Simulation summary

r2SCAN+rVV10 gives h-BN-like Al0.67Sc0.33N with 12.5% Lu substitution on the cation sublattice, layers constrained to be planar (fully relaxed Al26Sc16Lu6N48 supercell, one special quasi-random structure) a CN_eff(Al) of 4.4, a mean bond length at Al sites of 1.985 angstrom, a CN_eff(Sc) of 4.8, a mean bond length at Sc sites of 2.129 angstrom, a CN_eff(Lu) of 4.9 and a mean bond length at Lu sites of 2.197 angstrom.
r2SCAN+rVV10 predicts that wurtzite-structure Al0.67Sc0.33N with 4.17% of its cation sites occupied by Lu (fully relaxed Al30Sc16Lu2N48 supercell, one special quasi-random structure) has a CN_eff(Al) of 4.0, a mean bond length at Al sites of 1.910 angstrom, a CN_eff(Sc) of 4.0, a mean bond length at Sc sites of 2.079 angstrom, a CN_eff(Lu) of 4.1 and a mean bond length at Lu sites of 2.163 angstrom.
r2SCAN+rVV10 predicts that O-deficient Al-doped monoclinic HfO2 (P21/c), 6.25% of cations replaced by Al, 1.56% of O sites vacant to balance the dopant and 3.12% more vacant and uncompensated (fully relaxed Hf30Al2O61 supercell, one special quasi-random structure) has a CN_eff(Al) of 5.2, a mean bond length at Al sites of 1.919 angstrom, a CN_eff(Hf) of 6.4, a mean bond length at Hf sites of 2.116 angstrom, a CN_eff(O) of 3.3 and a mean bond length at O sites of 2.103 angstrom.
r2SCAN+rVV10 predicts that h-BN-like Al0.75Sc0.25N with 8.33% Gd substitution on the cation sublattice, layers constrained to be planar (fully relaxed Al32Sc12Gd4N48 supercell, one special quasi-random structure) has a CN_eff(Al) of 4.4, a mean bond length at Al sites of 1.975 angstrom, a CN_eff(Gd) of 4.8, a mean bond length at Gd sites of 2.247 angstrom, a CN_eff(Sc) of 4.7 and a mean bond length at Sc sites of 2.116 angstrom.
r2SCAN+rVV10 gives monoclinic (P21/c) HfO2 with Al on 3.12% and Sc on 3.12% of cation sites and compensating vacancies on 1.56% of O sites (fully relaxed Hf30AlScO63 supercell, one special quasi-random structure) a CN_eff(Al) of 4.9, a mean bond length at Al sites of 1.908 angstrom, a CN_eff(Hf) of 6.7, a mean bond length at Hf sites of 2.122 angstrom, a CN_eff(Sc) of 6.5 and a mean bond length at Sc sites of 2.148 angstrom.
r2SCAN+rVV10 predicts that layered hexagonal (held flat) AlN with Gd on 33.3% of the cation sites (clamped to the wurtzite phase's (0001) plane at 0% biaxial strain, one quasi-random Al32Gd16N48 cell) has a CN_eff(Al) of 3.5, a mean bond length at Al sites of 1.854 angstrom, a CN_eff(Gd) of 4.1, a mean bond length at Gd sites of 2.227 angstrom, a CN_eff(N) of 2.8 and a mean bond length at N sites of 1.885 angstrom.
r2SCAN+rVV10 gives wurtzite-structure Al0.83Sc0.17N with 12.5% of its cation sites occupied by Lu (fully relaxed Al34Sc8Lu6N48 supercell, one special quasi-random structure) a CN_eff(Al) of 4.0, a mean bond length at Al sites of 1.908 angstrom, a CN_eff(Lu) of 4.1, a mean bond length at Lu sites of 2.152 angstrom, a CN_eff(Sc) of 3.9 and a mean bond length at Sc sites of 2.078 angstrom.
r2SCAN+rVV10 gives w-AlN ((0001) film, εxx = εyy = +2%) a CN_eff(Al) of 4.0, a mean bond length at Al sites of 1.908 angstrom, a CN_eff(N) of 4.0 and a mean bond length at N sites of 1.908 angstrom.